DFT results

formula; system; theory; remark; d(H–As) at the TS (bond formed) [angstrom]; R(As-H) in the transition-state geometry, bond broken [angstrom]; lower bound on ν‡ (imaginary mode, absolute value) [cm⁻¹]
otherwise adsorbate-free InAs(110) surface; "reaction AsH2* → AsH* + H* (decomposition of an adsorbed fragment; the group's H moves to a surface As atom that is three or more bonds from its site) at two bonded surface atoms (In-AsH2 and As-H), 1.57 nm² cell"; r²SCAN+rVV10; the surface rearranged as it relaxed; 1.69; 1.97; 329